First-principles data

Lu2MoO6 (C2/c); r²SCAN; total magnetic moment per atom: 0.0 μ_B/atom
Ba4MgTiNb2O12 (R-3m); r²SCAN; total magnetic moment per atom: 0.0 μ_B/atom